Simulation summary

[rev-vdW-DF2] Al(N(CH3)2)F2 adsorbed on Al/Ru-terminated RuAl(110): length of the longest Al-F bond within the adsorbed species = 1.81 Å